Calculated properties

With PBEsol on HSE06 geometries, we obtain for a N–N defect pair (N_O–N_O) in sapphire (aluminum oxide) (charge -1, spin 1/2, about C1 symmetry, nucleus: Al with 5 O at 1.87 to 2.01 Å and 1 N at 1.98 Å, 1.98 Å from the atom with the most spin) (remark: the isotropic part lacks core polarization) an isotropic ²⁷Al hyperfine coupling a of 7.36 MHz and an axial ²⁷Al hyperfine coupling b (A∥ = a + 2b) of 2.31 MHz.